Simulation summary

When S trapped at a vacancy in Ir [Fm-3m] (S next to 8 Ir) is calculated with RPBE on rescaled r²SCAN geometries (remark: not checked against measurements; the small cell strains the interstitial, raising its energy), the ZPE-uncorrected E$_{bind}$(S_i–vacancy) with attraction taken as positive is 3.87 eV and the S–vacancy binding energy (relative to interstitial S, positive for attraction, with r2SCAN ZPE correction) is 3.91 eV.
When the gas-phase ligand exchange MoOF4 + AlH(CH3)2 → MoH(O)F3 + Al(CH3)2F is calculated with CCSD(T)//ωB97X-D3(BJ) (remark: not checked against measurements), the heat of reaction ΔH at 298 K is -90.6 kJ/mol.
We ran harmonic transition-state theory on optB88-vdW//rev-vdW-DF2 on the reaction TiNCl* + H* → TiN* + HCl* on N/Ti-terminated TiN(100) (remark: the same calculation in rev-vdW-DF2 missed its lab check on barriers; freeing the products takes more than this barrier; a lower minimum lies just before the saddle; only an estimate, as no saddle converged; a reactant or product has no intact minimum) and found that its base-10 logarithm of the per-site forward rate constant in s⁻¹ at 200 °C and unit coverages is -9.4, its base-10 logarithm of the per-site forward rate constant in s⁻¹ at 300 °C and unit coverages is -5.3 and its base-10 logarithm of the per-site forward rate constant in s⁻¹ at 400 °C and unit coverages is -2.4.
We ran r²SCAN+rVV10 on one Au atom on free-standing monolayer h-BN with a divacancy (where it lands) and found that its net Bader charge of Au is -0.04 e, its Hirshfeld spin population of Au, N↑ − N↓ is 0.18 Bohr magnetons, its total magnetic moment is 1 Bohr magnetons, its shortest Au-B distance is 2.04 angstrom and its shortest Au-N distance is 2.07 angstrom.
We ran transition-state theory on HSE06//r²SCAN+rVV10 with r²SCAN+rVV10's prefactor on a single As adatom on clean InAs(110) (remark: the same calculation in r2SCAN+rVV10 missed its lab check on barriers) and found that its hop frequency per pathway in the second easiest direction at 25 °C is 7.6e-06 s⁻¹, its hop frequency per pathway in the second easiest direction at 100 °C is 0.028 s⁻¹, its hop frequency per pathway in the second easiest direction at 250 °C is 330 s⁻¹ and its hop frequency per pathway in the second easiest direction at 400 °C is 59000 s⁻¹.
We ran PBEsol (partly with r²SCAN force constants) + T-matrix and Boltzmann transport on a vacant Si lattice site in 4H-SiC [P6$_3$mc] (polytype 4H, site Si_h, q = +2, N$_{def}$ = 1E20 cm^-3, T = 300 K, BTE-RTA, carrier scattering excluded) (remark: the same calculation in r2SCAN missed its lab check on dopants that give free carriers; the defect's scattering is probably a little low; the change in the bonds probably reaches beyond the atoms calculated; from a small supercell, whose images affect the defect strongly; a lower structure may have been missed; this charge state may not be the stable one; sensitive to a small gap between the defect's levels) and found that its frequency below which phonons carry 50% of the heat is 2.3 THz and its Λ$_{ph}$ at 50% cumulative κ$_{ph}$ is 1500 nm.
We ran r2SCAN on polar orthorhombic (Pca21) ZrO$_2$ with Ta on 12.5% of the cation sites and N on 6.25% of the anion sites (fully relaxed, one Zr$_{28}$Ta$_4$O$_{60}$N$_4$ SQS, uniform shift-across (SA) switching path through Pbcm, O passing through the cation planes) (remark: not checked against measurements) and found that its ΔE$_{sw}$ (switching barrier) is 129.3 meV per formula unit, its reaction energy of polarization switching, E$_{final}$ − E$_{initial}$, without dopant rearrangement is 11.2 meV per formula unit and its spontaneous polarization P$_s$ (half the switched charge along c) is 67.2 μC/cm2.
When fluorine adatom on amorphous Al$_2$O$_3$ with a surface OH density of 7.2 per nm² (surface concentration 0.90E14 cm-2) is calculated with rev-vdW-DF2//r²SCAN+rVV10 (remark: not checked against measurements; one small patch, and a learned potential made the glass; the surface is metastable, as it has a lower form; a bond of the surface opens), the ΔE$_{ads}$ (negative means binding) is -2.76 eV and the adsorption energy E$_{ads}$, with ½ E(F$_2$) as the adsorbate reference is -1.58 eV.
When the reaction of adsorbed TiF$_4$ with adsorbed H to give adsorbed TiF$_3$ and adsorbed HF on Al-terminated γ-TiAl(110) is calculated with optB88-vdW//rev-vdW-DF2 (remark: the same calculation in rev-vdW-DF2 missed its lab check), the activation barrier from reactants adsorbed at infinite separation is 2.75 eV.
We ran r2SCAN on the coincidence interface of NiAl(110) with bcc Ta(110) (commensurate 2:3 supercell, rotated 0°, with Ta strained 0.1%/0.1%) (remark: this method missed its lab check; an idealized interface) and found that its work of adhesion is 3.85 J m-2 and its work of separation for a clean split at the interface, with no atoms transferred between the faces is 3.84 J m-2.
We ran HSE06 on r²SCAN+rVV10 geometries on wurtzite-type AlN containing Ge at 6.25% of cation sites and charge-balancing cation vacancies at 2.08% of cation sites (zero stress, one Al$_{44}$Ge$_3$N$_{48}$ SQS supercell, best unconstrained minimum-energy path found for switching 48 f.u.) (remark: not checked against measurements) and found that its ΔE$_{sw}$ (switching barrier) is 77.8 meV per formula unit.
When an isolated pair of neutral Cr and In atoms (lowest electronic state found, relative to the separate atoms) is calculated with scalar-relativistic LDA (remark: not checked against measurements), the V(r = 1.2 Å) is 65.49 eV, the V(r = 1.3 Å) is 43.01 eV, the V(r = 1.4 Å) is 27.98 eV, the V(r = 1.5 Å) is 18.18 eV, the V(r = 1.6 Å) is 11.78 eV and the V(r = 1.8 Å) is 4.464 eV.